Computed values

Cu4CdZnSn2S8 (space group P-42m), at 300 K / r2SCAN / median mean free path Λ of thermal energy carriers: 180 nm / median velocity of the phonons responsible for heat conduction: 2.3 km s⁻¹ / thermal-conductivity-weighted median phonon lifetime: 66 ps